Simulation summary

- zincblende Si0.5Ge0.5, B_Si–O_i pair, an ordered alloy, charge -1, C1 but nearly Cs symmetry, local vibrational mode: the 2nd highest of 6, mainly a stretch of Ge-B: RPBE at r2SCAN's lattice (remark: the structure may be metastable in r2SCAN) harmonic wavenumber (64-site cell, one k-point) 605 cm-1
- the reaction SiH2I2* → SiHI2* + H* on Si-terminated C54-TiSi2(111) precovered with 10.3 CH3 per nm², 1.36 nm² cell: rev-vdW-DF2 (remark: this method missed its lab check on clean surfaces' barriers; the layer has a lower arrangement that the search missed; the surface itself rearranges; counts from the reactant's rearranged layer; may include a further rebuilding of the surface; the barrier may be too low, as DFT didn't follow the whole path) energy of the transition state relative to the gas-phase reactant 0.98 eV
- an extra Hf atom in amorphous Ti47N33O20, relaxed from the largest voids, mean over sites: RPBE on r2SCAN geometries (remark: the same calculation in r2SCAN missed its lab check; a learned potential made the glass; single hops understate the barrier to diffusion) barrier of the easiest single hop 1.52 eV, solution energy at the easiest hop's saddle (against bulk Hf) 1.27 eV
- YPtGe2 in Immm, r2SCAN structure, axes a < b < c: HSE06 + Boltzmann transport with a constant mean free path (remark: the same calculation in r2SCAN missed its lab check; so anisotropic that a polycrystal's value can lie far from the mean) apparent carrier density from the size of the mean Hall coefficient at 295 K 1.36 ×10²² cm⁻³, Hall mobility at 295 K per nm of mean free path 1.73 cm²/(V s)